With GGA-PBEsol, we obtain for neutral interstitial Sb in Ga<sub>3</sub>AsSb<sub>2</sub> [P3m1, No. 156] (24 atoms per supercell) a density of states within about 0.4 eV of the Fermi level of 0.136 states/eV per atom.
Calculations on a neutral vacant Au site in AuPt [R-3m, No. 166] (32 atoms per supercell) with GGA-PBEsol yield a density of states within about 0.4 eV of the Fermi level of 0.748 states/eV per atom.
Calculations on Al<sub>3</sub>Mo<sub>3</sub>Ti [R3, No. 146] with revTPSS yield a density of states within about 0.4 eV of the Fermi level of 0.789 states/eV per atom.
Calculations on As at the Se position in ZrSeTe [P-3m1, No. 164] (sublattice concentration 1/8) with DFT-LDA yield a density of states within about 0.4 eV of the Fermi level of 0.281 states/eV per atom.
Calculations on NiMoSi<sub>4</sub> [C2/m, No. 12] with GGA-PBE yield a density of states within about 0.4 eV of the Fermi level of 0.326 states/eV per atom.
Calculations on Fe at the Ni position in Ni<sub>2</sub>RuSi<sub>6</sub> [P-3m1, No. 164] (Fe doping level: 12.5%) with GGA-PBEsol yield a density of states within about 0.4 eV of the Fermi level of 0.297 states/eV per atom.
With WC, we obtain for Zr3NbN4 [I4/mmm] a density of states within about 0.4 eV of the Fermi level of 0.404 states/eV per atom.
Calculations on Hf at the Ta position in A15 SnTa<sub>3</sub> (Hf doping level: 8.33%) with GGA-PBEsol (remark: doubtful: the average over energy may be far from the value at the Fermi level itself, and can even change the other way) yield a density of states within about 0.4 eV of the Fermi level of 0.983 states/eV per atom.
With vdW-DF-cx, we obtain for the (100) surface plane of NiPtGe<sub>2</sub> [Pmn2<sub>1</sub>, No. 31] (5.4 Å thick) a density of states within about 0.4 eV of the Fermi level of 0.526 states/eV per atom.
Calculations on Se at the Sb position in GaInSbAs [P3m1, No. 156] (Se doping level: 25%) with GGA-PBE yield a density of states within about 0.4 eV of the Fermi level of 0.194 states/eV per atom.
With GGA-PBE, we obtain for Co5Cu [Cm] a density of states within about 0.4 eV of the Fermi level of 1.017 states/eV per atom, a spin polarisation near the Fermi level of -66.17 % and a largest spin moment on one atom of 1.642 μB.
With r²SCAN, we obtain for As at the Si position in Mn<sub>4</sub>Si<sub>3</sub>Ge [R3, No. 146] (As doping level: 16.7%) a density of states within about 0.4 eV of the Fermi level of 0.420 states/eV per atom, a spin polarisation near the Fermi level of -21.53 %, a net spin moment of the cell of 16.55 μB and a largest spin moment on one atom of 2.452 μB.
Calculations on Mn substituting for Co in CoNiSi4 [P4/mmm] (1 in 4) with GGA-PBEsol yield a density of states within about 0.4 eV of the Fermi level of 0.295 states/eV per atom.
With DFT-LDA, we obtain for MoTiS<sub>4</sub> [P-6m2, No. 187] (remark: doubtful) a density of states within about 0.4 eV of the Fermi level of 0.225 states/eV per atom.
Calculations on Ga at the Al position in A15 AlV<sub>3</sub> (sublattice concentration 1/8) with r2SCAN+rVV10 yield a density of states within about 0.4 eV of the Fermi level of 1.182 states/eV per atom, a spin polarisation near the Fermi level of -21.02 %, a net spin moment of the cell of 14.3 μB and a largest spin moment on one atom of 0.530 μB.
With GGA-PBE, we obtain for Si at the As position in NbTaAsP [Imm2, No. 44] (sublattice concentration 1/9) a density of states within about 0.4 eV of the Fermi level of 0.264 states/eV per atom.